ωB97M-V//PBE0-D3(BJ) run on gas-phase reaction As(NMe2)3 + NH3 → As(NH2)(NMe2)2 + HNMe2 (remark: not checked against measurements; the barrier from the reactants' complex may be much higher) finished: ΔH‡ (298 K), one step, relative to separated reactants = 133.3 kJ mol⁻¹, Gibbs free energy of activation at 298 K and 1 bar (one step, relative to separated reactants) = 181 kJ mol⁻¹, Gibbs free energy of activation at 500 K and 1 bar (one step, relative to separated reactants) = 213 kJ mol⁻¹, Gibbs free energy of activation at 700 K and 1 bar (one step, relative to separated reactants) = 244 kJ mol⁻¹